Simulation summary

Within RPBE//r2SCAN+rVV10, the reaction SiH3* → SiH3(g) (desorption of a radical) at a surface C atom on 4H-SiC(000-1), otherwise H-terminated (neighbouring C site occupied by H, cell area 0.98 nm²) (remark: not checked against measurements) is found to have a desorption energy, ΔE_des of 3.29 eV.